Calculated properties

## 2-atom silver cluster on the (111) surface of silicon, each top Si atom capped by one H, most stable structure that is 3D or stands on the surface
r2SCAN+rVV10 results
shortest Ag-Ag distance within the cluster: 2.54 Å
shortest distance to a surface H atom: 1.87 Å
net Bader charge on the cluster: -0.04 e
net Hirshfeld spin moment on the cluster: 0.0 μB
adhesion energy against the free cluster frozen in this shape (positive if bound): 0.77 eV